{"formula": "wurtzite AlN", "sg": "P63mc", "case": "Ca on Al's site next to Zn on Al's site, charge +1, spin 3/2, about Cs symmetry, nucleus: N with 2 Al at 1.86 Å, 1 Zn at 2.07 Å and 1 Ca at 2.19 Å, 3.74 Å from the atom with the most spin", "xc": "PBEsol on HSE06 geometries", "remark": "a state with opposed spins is lower; the ground state is unsure", "isotropic ¹⁴N hyperfine coupling a [MHz]": 4.78, "axial ¹⁴N hyperfine coupling b (A∥ = a + 2b) [MHz]": 6.43, "quadrupole coupling eQVzz/h of ¹⁴N [MHz]": 3.30, "net spin on the atom (in its Voronoi cell) [electrons]": 0.580}